First-principles data

- Si(100) 2×1 with both atoms of every dimer bearing one Br, etch step Br2(g) → Br (held as an anion, near the surface but with no covalent bond to it) + Br (on its neighbour Si and the site's own Si), with the surface's Si-Si (the named bond) parted (the first reaction of Br2 near the Si-Si back bond of (*Si)2SiBr2; once the site has reacted with 1 Br2), cell area 1.18 nm²: transition-state theory on HSE06-D3(BJ)//r2SCAN+rVV10 with a ωB97M-V cluster correction (remark: r2SCAN+rVV10 missed its lab check on barriers; another bond may react more easily; includes the strain of a crowded layer; one ligand starts as a bridge to another atom) log10 of the rate of passing over the activation barrier in s⁻¹ per available site, gas reactant at 1 Torr, 25 °C -22.7, log10 of the rate of passing over the activation barrier in s⁻¹ per available site, gas reactant at 1 Torr, 250 °C -12.1, log10 of the rate of passing over the activation barrier in s⁻¹ per available site, gas reactant at 1 Torr, 600 °C -6.3, log10 of the first-order rate constant in s⁻¹ for reaction of the adsorbed reactant at 25 °C -15.7, log10 of the first-order rate constant in s⁻¹ for reaction of the adsorbed reactant at 250 °C -3.8
- hydroxylated (0001) surface of α-quartz SiO2 with 9.7 geminal Si-OH groups per nm², etch step (*O)2SiF2 + COF2(g) → (*O)SiF3 + *OCOF (COF2 breaking the Si-O back bond), in-plane cell area of 1.44 nm²: transition-state theory on HSE06-D3(BJ)//r2SCAN+rVV10 (remark: r2SCAN+rVV10 missed its lab check on barriers) log₁₀[r(1 Torr, 25 °C)/s⁻¹] for reaction from the gas phase (r per free site) -42.1, log₁₀[r(1 Torr, 250 °C)/s⁻¹] for reaction from the gas phase (r per free site) -24.2, log₁₀[r(1 Torr, 600 °C)/s⁻¹] for reaction from the gas phase (r per free site) -14.6, base-10 logarithm of the first-order rate constant in s⁻¹ for reaction of the adsorbed reactant at 25 °C -36.5, base-10 logarithm of the first-order rate constant in s⁻¹ for reaction of the adsorbed reactant at 250 °C -16.4, base-10 logarithm of the first-order rate constant in s⁻¹ for reaction of the adsorbed reactant at 600 °C -5.8
- β-phase Si3N4 (0001) surface functionalized with NH2 at 6.0 groups/nm² and NH at 6.0 groups/nm², etch step (*N)2SiF2 + HCOOH(g) → (*N)SiF2(OCHO) + *NH (HCOOH breaking the Si-N back bond; once the site has reacted with 1 HF; the site also has a dative bond to *NH2), in-plane cell area of 1.50 nm²: transition-state theory on HSE06-D3(BJ)//r2SCAN+rVV10 (remark: r2SCAN+rVV10 missed its lab check on barriers) log₁₀[r(1 Torr, 250 °C)/s⁻¹] for reaction from the gas phase (r per free site) -25.8, log₁₀[r(1 Torr, 600 °C)/s⁻¹] for reaction from the gas phase (r per free site) -15.6, base-10 logarithm of the first-order rate constant in s⁻¹ for reaction of the adsorbed reactant at 25 °C -45.4, base-10 logarithm of the first-order rate constant in s⁻¹ for reaction of the adsorbed reactant at 250 °C -21.1, base-10 logarithm of the first-order rate constant in s⁻¹ for reaction of the adsorbed reactant at 600 °C -8.3
- (2×1)-reconstructed Si0.5Ge0.5(100) surface with each dimer atom terminated by one hydrogen atom, etch step (*Ge)2(*GeH)SiH + HF(g) → (*Ge)(*GeH)SiHF + *GeH (HF breaking the Si-Ge back bond), Si site with initial bond lengths Si-H 1.49 Å and Si-Ge 2.38, 2.39, 2.45 Å, breaking the 2.39 Å bond, 1.22 nm² cell: transition-state theory on HSE06-D3(BJ)//r2SCAN+rVV10 with a ωB97M-V cluster correction (remark: r2SCAN+rVV10 missed its lab check on barriers; one random arrangement of the alloy) log₁₀[r(1 Torr, 25 °C)/s⁻¹] for reaction from the gas phase (r per free site) -22.2, log₁₀[r(1 Torr, 250 °C)/s⁻¹] for reaction from the gas phase (r per free site) -11.3, log₁₀[r(1 Torr, 600 °C)/s⁻¹] for reaction from the gas phase (r per free site) -5.4, base-10 logarithm of the first-order rate constant in s⁻¹ for reaction of the adsorbed reactant at 25 °C -16.2, base-10 logarithm of the first-order rate constant in s⁻¹ for reaction of the adsorbed reactant at 250 °C -4.2
- otherwise H-saturated 4H-SiC(000-1), reaction C2H2(g) → C2H2* (addition to dangling bonds; one C atom bonds to the bare site) at a bare C atom, H bonded to a neighbouring C, A = 0.98 nm² per cell: transition-state theory on HSE06-D3(BJ)//r2SCAN+rVV10 with a CCSD(T) cluster correction (remark: r2SCAN+rVV10 missed its lab check on barriers) log10 of the gas-surface reaction rate in s⁻¹ per free site at a reactant gas pressure of 1 Torr and 1100 °C 3.6, log10 of the gas-surface reaction rate in s⁻¹ per free site at a reactant gas pressure of 1 Torr and 1350 °C 3.7, log10 of the gas-surface reaction rate in s⁻¹ per free site at a reactant gas pressure of 1 Torr and 1600 °C 3.8
- clean Ge(001)-(2×1), reaction H2O(g) → OH* + H* (dissociative adsorption) at neighbouring atoms of two dimers in one row (bare Ge and bare Ge), surface supercell of 2.56 nm²: transition-state theory on r2SCAN+rVV10 (remark: this method missed its lab check on barriers) log10 of the gas-surface reaction rate in s⁻¹ per free site at a reactant gas pressure of 1 Torr and 300 °C 1.4, log10 of the gas-surface reaction rate in s⁻¹ per free site at a reactant gas pressure of 1 Torr and 400 °C 1.5, log10 of the gas-surface reaction rate in s⁻¹ per free site at a reactant gas pressure of 1 Torr and 500 °C 1.6, log₁₀ of the first-order rate constant for reaction from the adsorbed state, in s⁻¹, at 300 °C 6.3, log₁₀ of the first-order rate constant for reaction from the adsorbed state, in s⁻¹, at 400 °C 7.1, log₁₀ of the first-order rate constant for reaction from the adsorbed state, in s⁻¹, at 500 °C 7.7
- amorphous HfO2 film surface carrying 6.7 fluorine atoms per nm², ligand transfer F* + SiCl4 → Cl* + SiFCl3, which hands Cl to a top Hf atom (originally bonded to 5 F and 1 O), cell area 1.19 nm²: transition-state theory on r2SCAN+rVV10 (remark: this method missed its lab check on barriers; one patch of a glass that a learned potential made; the surface is metastable, as it has a lower form) log10 of the rate of passing over the activation barrier in s⁻¹ per available site, gas reactant at 1 Torr, 150 °C -1.9, log10 of the rate of passing over the activation barrier in s⁻¹ per available site, gas reactant at 1 Torr, 250 °C -1.5, log10 of the rate of passing over the activation barrier in s⁻¹ per available site, gas reactant at 1 Torr, 350 °C -1.1, log10 of the first-order rate constant in s⁻¹ for reaction of the adsorbed reactant at 150 °C 2.1, log10 of the first-order rate constant in s⁻¹ for reaction of the adsorbed reactant at 250 °C 3.9, log10 of the first-order rate constant in s⁻¹ for reaction of the adsorbed reactant at 350 °C 5.2